With optB86b-vdW, we obtain for a bilayer of SnSSe (Se-Sn-S from the bottom) on SnSSe (S-Sn-Se from the bottom) midway between AbC AbC and AbC BcA stacking (sites lettered from the bottom, anions in capitals) (remark: not checked against measurements; sensitive to the choice of valence shells) a relative stacking energy (AbC AbC taken as zero) of 26.90 meV per unit cell and a van der Waals gap (distance between facing atomic planes) of 3.206 angstrom.
Calculations on a HfS2-supported HfSSe layer (S-Hf-Se upward) in AbC CaB registry (sites lettered from the bottom, anions in capitals, strained to a common lattice) with optB86b-vdW (remark: not checked against measurements; sensitive to the choice of valence shells) yield a relative stacking energy (AbC AbC taken as zero) of 74.70 meV per unit cell and a van der Waals gap (distance between facing atomic planes) of 3.493 angstrom.